Q: What does DFT (PBEsol) give for La2RuAlO6 in P4/mmm (at 12 GPa)?
A: The density of states within about 0.2 eV of the Fermi level is 0.330 states/eV per atom.

Task: estimate the WC result for Ni3Sb in P63/mmc (+1% biaxial strain in the (0001) plane).
Answer: density of states within about 0.2 eV of the Fermi level 0.816 states/eV per atom

Task: estimate the optB88-vdW result for Sr2TiRuO6 in I4/m.
Answer: density of states within about 0.2 eV of the Fermi level 0.331 states/eV per atom, spin polarisation near the Fermi level -44.18 % and largest spin moment on one atom 1.161 μB

Task: estimate the DFT (LDA) result for PSbO4 in Cmmm.
Answer: density of states within about 0.2 eV of the Fermi level 0.072 states/eV per atom

Task: estimate the DFT (PBEsol) result for a 2D slab of NiFI.
Answer: density of states within about 0.2 eV of the Fermi level 0.436 states/eV per atom, spin polarisation near the Fermi level -33.86 % and largest spin moment on one atom 1.270 μB

Task: estimate the DFT (PBE) result for HfNbN2 in C2/m (-1.2% uniaxial strain along [100]).
Answer: density of states within about 0.2 eV of the Fermi level 0.343 states/eV per atom, energy relative to the unstrained cell 2.067 meV/atom and uniaxial stress, positive in tension -5.003 GPa

Task: estimate the DFT (PBE) result for TaSnS2Te2 in P-6m2.
Answer: density of states within about 0.2 eV of the Fermi level 0.565 states/eV per atom

Q: What does DFT (LDA) give for Si5C3Ge2 in R3m (at 2.5 GPa) (remark: doubtful: the k-mesh, or the interpolation on it, may be too coarse)?
A: The density of states within about 0.2 eV of the Fermi level is 0.208 states/eV per atom.

Task: estimate the DFT (PBE) result for NiFe in Fmmm (+2% uniaxial strain along [100]).
Answer: density of states within about 0.2 eV of the Fermi level 0.881 states/eV per atom, spin polarisation near the Fermi level -62.78 % and largest spin moment on one atom 2.668 μB
In the lab, unstrained Fe0.5Ni0.5 (alloy, Fm-3m) shows an ordered moment of 2.54 μB (single crystal, for Fe, 300 K, disordered, neutron scattering).

Q: What does DFT (PBE) give for a sheet of Zr2SSe2Te (+2% biaxial strain in its plane) (remark: doubtful)?
A: The density of states within about 0.2 eV of the Fermi level is 0.077 states/eV per atom.

Q: What does DFT (r2SCAN) give for CaOsO2Se in P4/mmm (at 3 GPa)?
A: The density of states within about 0.2 eV of the Fermi level is 0.428 states/eV per atom.

Task: estimate the DFT (PBE) result for ScAlAs2 in R-3m.
Answer: density of states within about 0.2 eV of the Fermi level 0.193 states/eV per atom and mean Fermi velocity 4.757 10⁵ m/s

Q: What does vdW-DF give for Pd3Al in Pm-3m (on the lattice of Ni3Al)?
A: The density of states within about 0.2 eV of the Fermi level is 0.614 states/eV per atom and the mean Fermi velocity is 4.297 10⁵ m/s.

Task: estimate the DFT (LDA) result for B1 CdTe (-2.25% uniaxial strain along [110], other dimensions held).
Answer: density of states within about 0.2 eV of the Fermi level 0.460 states/eV per atom and mean Fermi velocity 5.834 10⁵ m/s

Task: estimate the GFN1-xTB (tight binding) result for SiC in P-6m2.
Answer: density of states within about 0.2 eV of the Fermi level 0.404 states/eV per atom, mean Fermi velocity 5.701 10⁵ m/s and energy relative to the R3m structure 1357 meV/atom

Q: What does DFT (PBE) give for ScAl in Fd-3m?
A: The density of states within about 0.2 eV of the Fermi level is 1.245 states/eV per atom and the mean Fermi velocity is 2.908 10⁵ m/s.

Task: estimate the DFT (PBE) result for WTiSi2 in Pmm2 (+1% biaxial strain in the (001) plane).
Answer: density of states within about 0.2 eV of the Fermi level 0.407 states/eV per atom and mean Fermi velocity 5.962 10⁵ m/s

Task: estimate the DFT (PBE) result for LaPd2P2 in I4/mmm (on the lattice of LaNi2P2).
Answer: density of states within about 0.2 eV of the Fermi level 0.281 states/eV per atom

Q: What does DFT (PBEsol) give for Co2Ni5 in Immm?
A: The density of states within about 0.2 eV of the Fermi level is 1.272 states/eV per atom, the spin polarisation near the Fermi level is -74.74 % and the largest spin moment on one atom is 1.648 μB.

Task: estimate the DFT (PBEsol) result for ZrNb2MoN4 in P3m1.
Answer: density of states within about 0.2 eV of the Fermi level 0.307 states/eV per atom

Q: What does DFT (LDA) give for TaHf4C2N3 in R-3m (+0.8% biaxial strain in the (0001) plane)?
A: The density of states within about 0.2 eV of the Fermi level is 0.279 states/eV per atom, the energy relative to the unstrained cell is 2.371 meV/atom and the mean in-plane stress, positive in tension is 4.281 GPa.

Task: estimate the DFT (PBEsol) result for VNbO4 in Cmmm (+1.6% biaxial strain in the (001) plane, other dimensions held).
Answer: density of states within about 0.2 eV of the Fermi level 0.541 states/eV per atom, spin polarisation near the Fermi level 81.31 %, largest spin moment on one atom 1.506 μB, energy relative to the unstrained cell 7.953 meV/atom and mean in-plane stress, positive in tension 7.633 GPa

Task: estimate the DFT (LDA) result for ZrV2W3 in Cmmm (on the lattice of TaV2W3).
Answer: density of states within about 0.2 eV of the Fermi level 0.859 states/eV per atom

Task: estimate the DFT (r2SCAN) result for NiAl9 in P-6m2.
Answer: density of states within about 0.2 eV of the Fermi level 0.365 states/eV per atom